{"compound": "AlAsO4", "space_group": "Cmmm", "method": "TPSSh", "computed minimum direct band gap [eV]": 2.785}
{"compound": "Fr5HCl4", "space_group": "I4/m", "method": "HSE06", "computed minimum direct band gap [eV]": 4.090}
{"compound": "BAl2As2Sb", "space_group": "Pm", "method": "HSE06", "computed minimum direct band gap [eV]": 1.603}
{"compound": "HgZn4SSe4", "space_group": "R3m", "method": "CAM-B3LYP", "computed minimum direct band gap [eV]": 3.635, "modulus of rigidity (Hill average) [GPa]": 29.33, "Hill-averaged Young's modulus [GPa]": 76.26, "elastic tensor component C11 [GPa]": 105.7, "elastic tensor component C12 [GPa]": 41.74, "elastic tensor component C13 [GPa]": 38.13}
{"compound": "chalcopyrite CuGaTe2", "space_group": "I-42d", "system": "+2% uniaxial strain along [100]", "method": "HSE06", "computed minimum direct band gap [eV]": 1.282, "strain energy per atom [meV per atom]": 1.651, "σ (uniaxial, tension positive) [GPa]": 0.973, "expt.": "unstrained CuGaTe2 (chalcopyrite, I-42d): band gap = 1.23 eV"}
{"compound": "CaBiS2Cl", "space_group": "C2/m", "method": "HSE06", "computed minimum direct band gap [eV]": 2.961, "orientationally averaged effective hole mass (harmonic average) [mₑ]": 1.786, "modulus of rigidity (Hill average) [GPa]": 16.08, "Hill-averaged Young's modulus [GPa]": 40.31, "ν_H": 0.253, "longitudinal wave speed c_L in a polycrystal [km s⁻¹]": 3.373}
{"compound": "K2PdSe2", "space_group": "Immm", "method": "GW (G0W0 from r²SCAN)", "computed minimum direct band gap [eV]": 2.634}
{"compound": "zinc-blende InP", "system": "+0.8% uniaxial strain along [110]", "method": "PBEsol+SOC", "computed minimum direct band gap [eV]": 0.421, "expt.": "unstrained InP (F-43m): band gap = 1.3 eV (300 K)"}
{"compound": "Mg2Cd3S4Se", "space_group": "R3m", "system": "+1.5% biaxial strain in the (10-10) plane", "method": "HSE06", "computed minimum direct band gap [eV]": 1.958, "strain energy per atom [meV per atom]": 2.913, "⟨σ_∥⟩ (tension positive) [GPa]": 1.242}
{"compound": "YAlN2", "space_group": "P3m1", "system": "-1.5% biaxial strain in the (10-10) plane", "method": "PBEsol", "computed minimum direct band gap [eV]": 2.344}
{"compound": "Tl2PbGeBr6", "space_group": "R3", "method": "HSE06", "computed minimum direct band gap [eV]": 2.858}
{"compound": "CsAcSe2", "space_group": "P63/mmc", "system": "on the lattice of CsAcS2", "method": "LDA (VWN)", "computed minimum direct band gap [eV]": 2.223}
{"compound": "chalcopyrite AgInSe2", "system": "-4.5% uniaxial strain along [110], other dimensions held", "method": "HSE03", "computed minimum direct band gap [eV]": 0.854, "expt.": "unstrained AgInSe2 (chalcopyrite, I-42d): band gap = 1.2 eV (direct)"}
{"compound": "CsKGaInCl6", "space_group": "R3", "method": "LDA", "computed minimum direct band gap [eV]": 2.130}
{"compound": "Lu4Se3O4", "space_group": "Amm2", "method": "PBEsol", "remark": "doubtful: the k-mesh, or the interpolation on it, may be too coarse", "computed minimum direct band gap [eV]": 0.795}
{"compound": "Mg6ZrO8", "space_group": "Fm-3m", "method": "HSE06", "computed minimum direct band gap [eV]": 6.299}